r²SCAN predicts that TiN (Fm-3m) (in tension along [221], other stresses relaxed) has a distance between the Ti-N neighbours that the load stretches most (at 0% tensile strain) of 2.116 Å, a distance between the Ti-N neighbours that the load stretches most (at 1% tensile strain) of 2.122 Å, a distance between the Ti-N neighbours that the load stretches most (at 2.5% tensile strain) of 2.132 Å, a distance between the Ti-N neighbours that the load stretches most (at 5% tensile strain) of 2.149 Å, a distance between the Ti-N neighbours that the load stretches most (at 7.5% tensile strain) of 2.169 Å and a distance between the Ti-N neighbours that the load stretches most (at 10% tensile strain) of 2.192 Å.